Formula & Case & Theory & Remark & Segregation energy from the same sort of site in bulk TiSi₂ (negative if bound) at the most stable site [eV] \\
\hline
W substituting for Si at the (131) twin boundary in C54 TiSi₂ & 1.37 solute atoms per nm², with a the shortest axis and c the longest & DFT-PBEsol & not checked against measurements & -0.83 \\